| formula | space group | method | result |
|---|---|---|---|
| BaAu2SnBi | P2_1/m, monoclinic | r2SCAN+rVV10 | colour CIELAB (L*) 76; colour CIELAB (a*) 2; colour CIELAB (b*) -2; colour CIELAB (C*) 2 |
| C14H10N4 | P-1, triclinic | r2SCAN+rVV10 | hole mass (at 14° from a) 1.2 m_e; hole mass (at 2° from [011]) 4.1 m_e; hole mass (at 16° from [01−1]) 24 m_e |
| Sr2NpPuO6 | P2_1/c, monoclinic | r²SCAN | mean electron effective mass 8.60 electron masses |
| Ba2PAt | R-3m, rhombohedral | r2SCAN+rVV10 | distance to the next valence band 0.00 eV |
| CsTlHgS2 | P2/c, monoclinic | r2SCAN+rVV10 | distance to the next valence band 0.27 eV |
| CaLa2Ga2 | P4/mbm | r²SCAN | elastic constant (C11) 70.2 GPa; elastic constant (C12) 27.1 GPa; elastic constant (C13) 40.2 GPa; elastic constant (C33) 61.3 GPa; elastic constant (C44) 31.6 GPa; elastic constant (C66) 35.3 GPa |
| C20H24Mo2N2O8 | P-1, triclinic | r2SCAN+rVV10 | shear modulus 6.9 GPa; Young's modulus 17.8 GPa; Poisson ratio 0.28; density 1.90 g/cm³; hydrostatic bulk modulus 12.1 GPa; universal anisotropy index 5.4 |
| CsLiBeCl4 | P2_1/m, monoclinic | HSE | calculated band gap 6.83 eV |
| Nb6RhSn | Pm-3, cubic | r²SCAN | states at Fermi level with spin-orbit coupling 1.37 per eV per atom |
| La3Pt2Zn4 | C2/m, monoclinic | r²SCAN | interband ε2 (3 eV) 7.7; interband ε2 (5 eV) 5.9 |
| SrIn2Se2S2 | Cccm, orthorhombic | r2SCAN+rVV10 | quadrupole coupling size (S) 15.5 MHz; highest NQR line (S) 8.27 MHz |
| LaY2Ag2 | Cmcm, orthorhombic | r²SCAN | formation energy -0.21 eV per atom |
| Zr(NH2)2F2 | C2/m, monoclinic | r2SCAN+rVV10 | calculated least direct gap 3.36 eV |
| KAcRhO3 | C2/m, monoclinic | r²SCAN | states at Fermi level with spin-orbit coupling 0.16 per eV per atom |
| Ba2MgGa7 | P-4m2, tetragonal | r²SCAN | resistivity times mean free path along worst axis 63.0 ×10⁻¹⁶ Ω m² |
| BaMgIn | Pnma | r²SCAN | elastic constant (C44) 20.7 GPa; elastic constant (C55) 11.8 GPa; elastic constant (C66) 12.0 GPa |
| Sc6Cu7Zn16 | Fm-3m, cubic | r²SCAN | field gradient Vzz (Sc) 3.11 ×10²¹ V/m²; field gradient's asymmetry (Sc) 0.00; quadrupole coupling size (Sc) 16.6 MHz; highest NQR line (Sc) 3.55 MHz |
| Sr3(BO3)As | P6_3/mmc, hexagonal | r²SCAN | electron mass (in the ab plane) 0.26 m_e; electron mass (along c) 0.38 m_e |
| BaZr2N3 | Immm, orthorhombic | r²SCAN | electrons per atom (filled shells, Ba 5p) 5.9; band centre from the Fermi level (filled shells, Ba 5p) -13.73 eV; electrons per atom (filled shells, Zr 4d) 2.3; band centre from the Fermi level (filled shells, Zr 4d) -4.12 eV; electrons per atom (filled shells, N 2p) 4.2; band centre from the Fermi level (filled shells, N 2p) -4.10 eV |
| Ba2Sr2In3 | R-3m, rhombohedral | r²SCAN | electrons per atom (filled shells, Ba 5p) 6.0; band centre from the Fermi level (filled shells, Ba 5p) -14.41 eV; electrons per atom (filled shells, In 5s) 1.7; band centre from the Fermi level (filled shells, In 5s) -5.06 eV; electrons per atom (filled shells, In 5p) 2.8; band centre from the Fermi level (filled shells, In 5p) -1.08 eV |
| Y3Mg3RhZn2 | P-62m, hexagonal | r²SCAN | permittivity at 633 nm (ε1) -8.5; permittivity at 633 nm (ε2) 15 |
| Hg2OCl | C2/c | r2SCAN+rVV10 | mean electron effective mass 0.72 electron masses |
| Pd3AuP8 | R-3, rhombohedral | r²SCAN | states at Fermi level with spin-orbit coupling 0.43 per eV per atom |
| Ca5Al2 | R-3m, rhombohedral | r²SCAN | states at the Fermi level per eV per atom of its element (Ca 3d) 0.18; states at the Fermi level per eV per atom of its element (Al 3p) 0.44 |